Formula  Symmetry  System  Functional  Result
HgZnSeTe  R3m  +2.4% biaxial strain in the (0001) plane  PBE  unit-cell parameter a 4.506 Å; lattice constant c 21.11 Å; mass density 6.343 g/cm^3; mean distance to the closest neighbouring atom 2.605 Å; minimum first-shell coordination distance d$_{min}$ of Se 2.472 Å; distance from selenium to the furthest atom in its first coordination sphere 2.751 Å
CuAu-I ordered InGaAs2  P-4m2  -  PBEsol  unit-cell parameter a 4.148 Å; lattice constant c 5.903 Å; mass density 5.467 g/cm^3; mean distance to the closest neighbouring atom 2.513 Å; minimum first-shell coordination distance d$_{min}$ of As 2.480 Å; distance from arsenic to the furthest atom in its first coordination sphere 2.615 Å
Ga$_{3}$Fe$_{14}$Y$_{2}$C$_{2}$  C2/m  -  PBE  unit-cell parameter a 9.737 Å; unit-cell edge length b 8.544 Å; lattice constant c 6.514 Å; conventional unit cell angle β 98.70 degrees
MoWSe$_{4}$  -  two-dimensional (2D) nanosheet  PBEsol  unit-cell parameter a 3.271 Å; unit-cell edge length b 5.667 Å; mean distance to the closest neighbouring atom 2.520 Å; distance between the outermost atomic planes 3.340 Å; minimum first-shell coordination distance d$_{min}$ of Se 2.519 Å; distance from selenium to the furthest atom in its first coordination sphere 2.524 Å